DFT results

epsilon-Cu3Sn in Pmmn, temperature: 800 by PET-MAD, by classical dynamics -> average coefficient of linear thermal expansion between 300 K and 800 K from MD simulations using a universal machine-learning potential 24.1 ppm/°C